Crystal  Symmetry  System  Functional  Result
TiNi4Cd  F-43m  -  DFT-r2SCAN  shear modulus 83 GPa; Young's modulus 217 GPa
Y₂TiAs₄F₃₀  C2/m, No. 12  -  DFT-r2SCAN  elongation of the equilibrium shape 2.04; share of the equilibrium shape on its main form of face 76 %
VTiN₂  R3̄m, No. 166  -  DFT-r2SCAN  bulk modulus 270 GPa
Ti₂GeO₆  I4₁/amd, No. 141  -  DFT-HSE06  net magnetic moment 0.00 μB/atom
Zn4PS2Br  I-42m  -  DFT-HSE06  computed least direct gap 2.71 eV; computed band gap with spin-orbit coupling 2.66 eV; density 4.17 g/cm³; energy above competing phases 22 meV/atom
Pt₂Ca₃(110) slab  P4/mbm, No. 127  -  DFT-r2SCAN  work function 2.80 eV
Fe₁₀Si₃Te₃  P2₁/m, No. 11  -  a learned potential, on slabs that it relaxed and DFT didn't  mean surface energy of the equilibrium shape, from slabs that a learned potential relaxed and DFT didn't 0.73 J/m²; share of the equilibrium shape on its main form of face, from slabs that a learned potential relaxed and DFT didn't 34 %; flatness of the equilibrium shape, from slabs that a learned potential relaxed and DFT didn't 1.36; elongation of the equilibrium shape, from slabs that a learned potential relaxed and DFT didn't 1.78; sphericity of the equilibrium shape, from slabs that a learned potential relaxed and DFT didn't 0.84
InPt₆Sb  Fm3̄m, No. 225  -  DFT-r2SCAN  net magnetic moment 0.00 μB/atom
SnCr₂O₆  P4₂/mnm, No. 136  -  DFT-r2SCAN  net magnetic moment 0.44 μB/atom
AlBeNi₃Si  P3m1, No. 156  -  DFT-r2SCAN  density 6.35 g/cm³; energy above competing phases 42 meV/atom; cohesive energy 4.87 eV/atom; states at Fermi level 0.39 per eV per atom
AlIr₅Ta₄(001) slab  P2/m, No. 10  -  RPBE  adsorption energy of H by RPBE -0.34 eV
Bi₃Pt₃Ba₈  R3, No. 146  -  r2SCAN+rVV10  net magnetic moment 0.00 μB/atom
Sn₁₆MoGe₁₅Si₃₁As  P1, No. 1  -  DFT-r2SCAN  largest atomic moment 0.74 μB; magnetisation 0.00 T; lead of parallel spins over the best other order -1 meV per magnetic atom
PtRhCo₂  P2/m, No. 10  -  DFT-r2SCAN  volume 12.9 Å³/atom
BiPt₂Sm₅(001) slab  I4/mcm, No. 140  alternative slab cut  DFT-r2SCAN  surface energy 0.73 J/m2
Sn₇Ga₁₆NiO₄₀  Pmm2, No. 25  -  r2SCANh  density 5.95 g/cm³; energy above competing phases 111 meV/atom
HfNa₂TeO₆  P3̄1c, No. 163  -  DFT-r2SCAN  computed least direct gap 3.74 eV
Co₃CaAs₈O₁₆  P4̄b2, No. 117  -  r2SCAN+U  bulk modulus 60 GPa
Ga12Al11ReN24  R3  -  DFT-r2SCAN  net magnetic moment 0.00 μB/atom
Rb₂S₂  P6̄2m, No. 189  -  r2SCAN+rVV10  net magnetic moment 0.00 μB/atom
GaPt₂Se₆  C2/m, No. 12  -  r2SCAN+D4  bulk modulus 57 GPa
Ta₂SrO₆  I4/mmm, No. 139  -  DFT-r2SCAN  shear modulus 124 GPa; Young's modulus 312 GPa
Hf₂TeS₃  R3̄m, No. 166  -  r2SCAN+rVV10  density 6.51 g/cm³; energy above competing phases 26 meV/atom; cohesive energy 5.76 eV/atom
Y11W12SbO48  Cm  -  r2SCAN+U  computed band gap 1.39 eV
UTl₂O₄(010) slab  Cmce, No. 64  -  r2SCAN+rVV10  surface energy 0.18 J/m2
InAuPd₄  C2/m, No. 12  -  DFT-r2SCAN  shear modulus 45 GPa; Young's modulus 124 GPa
V₂InSr₂TlO₁₀  P1̄, No. 2  -  DFT-r2SCAN  shear modulus 35 GPa; Young's modulus 92 GPa
VO2F  C2/c  -  r2SCAN+U+rVV10  shear modulus 27 GPa; Young's modulus 66 GPa
Co5Ga2As2  R-3m  -  DFT-r2SCAN  formation energy -0.01 eV/atom
Ir₂LaB₂(111) slab  Fddd, No. 70  -  DFT-r2SCAN  adsorption energy of whole CH4 in r2SCAN -0.21 eV
Bi₂SeS₃  Cmc2₁, No. 36  -  vdW-DF-cx  net magnetic moment 0.00 μB/atom
Al₆Ru  Cmcm, No. 63  -  DFT-r2SCAN  volume 15.5 Å³/atom